At the transition-state theory on optB88-vdW//r²SCAN+rVV10 level, the reaction MoOCl4 → MoOCl4* (with its Mo=O added across a bond of the surface's Si, which opens) on (101) surface of α-cristobalite SiO2 at a coverage of 4.9 OCH3 nm⁻² (at a gas pressure of 10 Pa, in a 1.63 nm² simulation cell) (remark: r2SCAN+rVV10 missed its lab check on sticking probabilities; with estimated vibrations) shows a log10 of the rate constant of the reaction from the adsorbed state in s⁻¹ (250 °C) of -16.1.
According to transition-state theory on optB88-vdW//r²SCAN+rVV10, the reaction Ru(EtCp)2 → Ru(EtCp)* + EtCp* (Ru(EtCp)2 = bis(ethylcyclopentadienyl)ruthenium) on Cu(100) (clean surface) (at a gas pressure of 10 Pa, in a 1.01 nm² simulation cell) (remark: r2SCAN+rVV10 missed its lab check on sticking probabilities; crowded by its periodic images; with estimated vibrations) has a log10 of the rate constant of the reaction from the adsorbed state in s⁻¹ (250 °C) of -5.0.
At the transition-state theory on rev-vdW-DF2//r²SCAN+rVV10 level, the reaction Ru(EtCp)2 → Ru(EtCp)* + EtCp* (Ru(EtCp)2 = bis(ethylcyclopentadienyl)ruthenium) on Co(0001) precovered with one monolayer of H in threefold fcc hollows (at a gas pressure of 10 Pa, in a 0.84 nm² simulation cell) (remark: this method missed its lab check on sticking probabilities; a higher saddle may lie on the way; an unconfirmed saddle; another reaction may be faster; crowded by its periodic images; with estimated vibrations) shows a log10 of the rate constant of the reaction from the adsorbed state in s⁻¹ (250 °C) of -9.1.
At the transition-state theory on optB88-vdW//r²SCAN+rVV10 level, the reaction MoO2Br* + H2 → MoHOBr(OH)* on amorphous WO3 slab with 4.1 OH per nm², standing in for the native oxide on W, on which O-H* + MoO2Br2 → O-MoO2Br* + HBr has taken place (at a gas pressure of 10 Pa, in a 1.46 nm² simulation cell) (remark: not checked against measurements; one patch of a glass that a learned potential made; with estimated vibrations) shows a log10 of the rate constant of the reaction from the adsorbed state in s⁻¹ (250 °C) of -4.3.
At the transition-state theory on HSE06-D3(BJ)//r²SCAN+rVV10 level, the reaction O-H* + MoO2Cl2 → O-MoO2Cl* + HCl at a full inhibitor layer of (dimethylamino)trimethylsilane (bound by SiMe3(NMe2) + H* → SiC3H9* + C2H7N; 3.0 per nm²) on hydroxylated monoclinic ZrO2(-111), with 4.5 bridging OH per nm² (1.33 nm² cell, gas at 10 Pa) (remark: not checked against measurements; from a constrained structure, not a true saddle; the top may be a constrained point on the way into the layer; with estimated vibrations) shows a log10 of the rate constant of the reaction from the adsorbed state in s⁻¹ (400 °C) of 3.4.
According to transition-state theory on optB88-vdW//r²SCAN+rVV10, the reaction Mn(EtCp)2 → Mn(EtCp)* + EtCp* (Mn(EtCp)2 = bis(ethylcyclopentadienyl)manganese) on Ru(0001) (clean surface) (at a gas pressure of 10 Pa, in a 1.01 nm² simulation cell) (remark: r2SCAN+rVV10 missed its lab check on sticking probabilities; crowded by its periodic images; from a constrained structure, not a true saddle; the adsorbed molecule has a nearly broken bond; with estimated vibrations) has a log10 of the rate constant of the reaction from the adsorbed state in s⁻¹ (250 °C) of 7.8.
At the transition-state theory on rev-vdW-DF2//r²SCAN+rVV10 level, the reaction HfCl4 → HfCl3* + Cl* at a full inhibitor layer of CF3C2H4SH (bound by CF3C2H4SH + OH* → C3H4SF3* + H2O; 3.3 per nm²) on a-HfO2 (6.7 OH/nm²) (at a gas pressure of 10 Pa, in a 1.19 nm² simulation cell) (remark: not checked against measurements; from a constrained structure, not a true saddle; one patch of a glass that a learned potential made; the top may be a constrained point on the way into the layer; with estimated vibrations) shows a log10 of the rate constant of the reaction from the adsorbed state in s⁻¹ (250 °C) of 5.4.
At the transition-state theory on rev-vdW-DF2//r²SCAN+rVV10 level, the reaction MoO2Cl2 → MoOCl2* + O* on Si(100)-(2×1) with H-Si-Si-H surface dimers (one H per dimer atom) (at a gas pressure of 10 Pa, in a 1.18 nm² simulation cell) (remark: this method missed its lab check on sticking probabilities; a lower, reacted state exists; a spin crossing wasn't calculated; a structure isn't fully relaxed; the path was followed in a higher electronic state; with estimated vibrations) shows a log10 of the rate constant of the reaction from the adsorbed state in s⁻¹ (250 °C) of 2.1.
At the transition-state theory on HSE06-D3(BJ)//r²SCAN+rVV10 level, the reaction N-H* + CCTBA → N-Co2(CO)6(C6H10·H)* (with further changes of bonds; CCTBA = dicobalt hexacarbonyl tert-butylacetylene) on amorphous Si3N4 with 4.3 NH2 and 4.3 NH per nm² (1.16 nm² cell, gas at 10 Pa) (remark: r2SCAN+rVV10 missed its lab check on sticking probabilities; a higher saddle may lie on the way; a lower path may exist; a lower, reacted state exists; its edge-sharing tetrahedra may be unusually reactive; one patch of a glass that a learned potential made; the slab has a lower form; with estimated vibrations) shows a log10 of the rate constant of the reaction from the adsorbed state in s⁻¹ (250 °C) of -6.2.
At the transition-state theory on optB88-vdW//r²SCAN+rVV10 level, the reaction Hf(MeCp)2Me(OMe) → Hf(MeCp)2(OMe)* + Me* (Hf(MeCp)2Me(OMe) = methoxo(methyl)bis(methylcyclopentadienyl)hafnium) on pristine C54-TiSi2(001) (at a gas pressure of 10 Pa, in a 1.57 nm² simulation cell) (remark: r2SCAN+rVV10 missed its lab check on sticking probabilities; a lower, reacted state exists; the saddle may be that of another motion; the slab has a lower form; with estimated vibrations) shows a log10 of the rate constant of the reaction from the adsorbed state in s⁻¹ (250 °C) of 9.8.
At the transition-state theory on rev-vdW-DF2//r²SCAN+rVV10 level, the reaction MoO2Br2 → MoO2Br2* (between the inhibitors) at a full inhibitor layer of butanethiol (bound by BuSH → C4H9S* + ½ H2; 6.1 per nm²), less one molecule per cell, on bare W(110) (1.48 nm² cell, gas at 10 Pa) (remark: not checked against measurements; from a constrained structure, not a true saddle; the adsorbed precursor is ionized, so this holds only at about one per cell; the inhibitors move aside, over an unknown barrier; the reference layer relaxed to a lower form; the top may be a constrained point on the way into the layer; with estimated vibrations) shows a log10 of the rate constant of the reaction from the adsorbed state in s⁻¹ (400 °C) of 6.7.
At the transition-state theory on rev-vdW-DF2//r²SCAN+rVV10 level, the reaction O-H* + Mo(C6H6)2 → O-Mo(C6H6)(C6H6·H)* on TiN(111) terminated by a full O overlayer where the next N plane would sit, with one H per three O (at a gas pressure of 10 Pa, in a 0.93 nm² simulation cell) (remark: this method missed its lab check on sticking probabilities; a lower path may exist; the path was followed in a higher electronic state; with estimated vibrations) shows a log10 of the rate constant of the reaction from the adsorbed state in s⁻¹ (250 °C) of -4.1.
According to transition-state theory on HSE06-D3(BJ)//r²SCAN+rVV10, the reaction Ru(EtCp)* + H2 → RuH(EtCp)* + H* (with that H on an atom that held the fragment) on amorphous TiO2 carrying chemisorbed O-Ru(EtCp)* (from Ru(EtCp)(NC4H4) + O-H*, pyrrole eliminated), 4.1 OH per nm² (at a gas pressure of 10 Pa, in a 1.46 nm² simulation cell) (remark: not checked against measurements; one patch of a glass that a learned potential made; with estimated vibrations) has a log10 of the rate constant of the reaction from the adsorbed state in s⁻¹ (250 °C) of 0.4.
According to transition-state theory on HSE06-D3(BJ)//r²SCAN+rVV10, the reaction O-H* + Ru(PhEt)(Et-chd) → O-Ru(Et-chd)(PhEt·H)* (Ru(PhEt)(Et-chd) = (1-ethyl-1,4-cyclohexadiene)(ethylbenzene)ruthenium) on a-MoO3 with 4.1 OH/nm² (Mo native oxide model) (at a gas pressure of 10 Pa, in a 1.46 nm² simulation cell) (remark: r2SCAN+rVV10 missed its lab check on sticking probabilities; a higher saddle may lie on the way; a lower path may exist; one patch of a glass that a learned potential made; with estimated vibrations) has a log10 of the rate constant of the reaction from the adsorbed state in s⁻¹ (250 °C) of -0.9.
According to transition-state theory on HSE06-D3(BJ)//r²SCAN+rVV10, the reaction O-H* + MoO2Cl2 → O-MoO2Cl* + HCl at a full inhibitor layer of octylphosphonic acid (bound by OctPO3H2 → OctPO3H2*; 4.5 per nm²) on a-Al2O3 (7.2 OH/nm²) (at a gas pressure of 10 Pa, in a 1.11 nm² simulation cell) (remark: not checked against measurements; an unconfirmed saddle; one patch of a glass that a learned potential made; the reference layer relaxed to a lower form; the slab has a lower form; with estimated vibrations) has a log10 of the rate constant of the reaction from the adsorbed state in s⁻¹ (400 °C) of -5.3.
At the transition-state theory on rev-vdW-DF2//r²SCAN+rVV10 level, the reaction [C4H9S]* + MoCl5 → Cl* + [C4H9S]MoCl4 at a full inhibitor layer of butanethiol (bound by BuSH + OH* → C4H9S* + H2O; 5.7 per nm²) on Co native oxide surface model: wurtzite CoO(0001), 5.7 OH/nm², all bridging (at a gas pressure of 10 Pa, in a 1.40 nm² simulation cell) (remark: not checked against measurements; from a constrained structure, not a true saddle; its electronic state is in doubt; the top may be a constrained point on the way into the layer; this method nearly closes the oxide's gap; with estimated vibrations) shows a log10 of the rate constant of the reaction from the adsorbed state in s⁻¹ (400 °C) of -7.3 and a log10 of the reaction probability per collision (400 °C) of -19.6.
According to transition-state theory on optB88-vdW//r²SCAN+rVV10, the reaction Ru(EtCp)2 → C14H17Ru* + H* (by C-H scission; Ru(EtCp)2 = bis(ethylcyclopentadienyl)ruthenium) on TiC(100) (clean surface) (at a gas pressure of 10 Pa, in a 1.21 nm² simulation cell) (remark: r2SCAN+rVV10 missed its lab check on sticking probabilities; crowded by its periodic images; with estimated vibrations) has a log10 of the rate constant of the reaction from the adsorbed state in s⁻¹ (250 °C) of 3.8.
According to transition-state theory on optB88-vdW//r²SCAN+rVV10, the reaction Si(NCO)4 → Si(NCO)3* + NCO* at a full inhibitor layer of aniline (bound by aniline → C6H6N* + ½ H2; 2.6 per nm²) on Mo(110) (clean surface) (at a gas pressure of 10 Pa, in a 1.54 nm² simulation cell) (remark: not checked against measurements; an unconfirmed saddle; with estimated vibrations) has a log10 of the rate constant of the reaction from the adsorbed state in s⁻¹ (250 °C) of -8.4.
At the transition-state theory on optB88-vdW//r²SCAN+rVV10 level, the reaction MoO(OH)(acac)2* + H2 → (MoO(OH)(acac)2·H2)* (with its H-H bond parted) on AlN(0001), with NH2 on three in four of the top Al atoms and NH3 on the rest, carrying the product of N-H* + MoO2(acac)2 → N-MoO(OH)(acac)2* (at a gas pressure of 10 Pa, in a 1.00 nm² simulation cell) (remark: not checked against measurements; the path was followed in a higher electronic state; the polar slab has an unscreened field; the precursor's own reaction is doubtful; the reference surface relaxed to a lower form; with estimated vibrations) shows a log10 of the rate constant of the reaction from the adsorbed state in s⁻¹ (250 °C) of -4.1.